BaCl3Li [Pm-3m, No. 221] by PBE+D3 -> calculated smallest direct gap 4.381 eV
BaHf2O6Sr [Imm2, No. 44], under 20 GPa pressure by HSE06+D3(BJ)-ATM -> calculated smallest direct gap 5.694 eV
ordered W0.25Mo0.75S2 [Imm2, No. 44], under biaxial strain of +1.6% in the (010) plane, other dimensions fixed by GFN1-xTB (tight binding) (remark: doubtful: it relaxed to a cell whose proportions differ from the given one's by over 8%) -> calculated smallest direct gap 1.069 eV
AsLaOZn [P4/nmm, No. 129], under 4 GPa pressure by HSE06 -> calculated smallest direct gap 1.179 eV; vs measured: AsLaOZn (P4/nmm) at ambient pressure: optical gap = 1.5 eV (direct allowed; weak absorption tail below 3 eV, assigned with bulk data and calculations, optical absorption)
TlAgI2 [P4/mmm] by HSE06 -> calculated smallest direct gap 2.183 eV
GaLiO4Si [I2_12_12_1, No. 24], under 3 GPa pressure by PBEsol -> calculated smallest direct gap 3.985 eV
ordered Sn0.5Si0.5O2 [P2, No. 3] by HSE06 -> calculated smallest direct gap 4.624 eV
CdI2, two-dimensional crystal by HSE06@PBE -> calculated smallest direct gap 3.610 eV